Task: estimate the PBEsol result for SrMg2P2O8 (P-3).
Answer: computed lowest direct band-gap energy E_dir 4.872 eV

Q: What does PBEsol give for Ba4H4SeTe (#65)?
A: The static k value is 14.2.

Task: estimate the PBEsol+D3 result for AlB2LuO6 (#148) (remark: doubtful: it includes the strain energy of another functional's geometry).
Answer: heat of formation -3.00 eV atom⁻¹

Task: estimate the r2SCAN+SOC result for PdPtH6 (R-3) (+0.8% biaxial strain in the (10-10) plane).
Answer: volume per atom 8.6 Å³/atom

Task: estimate the PBEsol result for CaNbNO2 (P4mm).
Answer: θD from elastic constants 451.8 K

Q: What does r2SCAN-L give for NbAgRu (P63/mmc)?
A: The heat of formation is 0.39 eV atom⁻¹.

Task: estimate the LDA result for Zr2C (P-3m1) (on the lattice of Nb2C).
Answer: N(E) within ~0.2 eV of EF 0.724 states/eV per atom and average electron speed at the Fermi level 3.556 10⁵ m/s

Task: estimate the MACE-MPA-0 (machine-learned potential) result for AuBaZn2 (#166).
Answer: heat of formation -0.39 eV atom⁻¹